compound	system	functional	remark	segregation energy from the fifth atomic layer to the top atomic layer (a covered site) (negative if favourable) [eV]	segregation energy from the fifth atomic layer to the top atomic layer (a threefold site) (negative if favourable) [eV]	segregation energy from the fifth atomic layer to the third atomic layer (negative if favourable) [eV]
H-covered AlN(000-1)	neutral P atom on N's site, H on three top atoms in four, 1.00 nm² cell	ωB97M-V//r2SCAN+rVV10	r2SCAN+rVV10 missed its lab check; includes a rearrangement of the surface	-1.09	-2.43	-0.14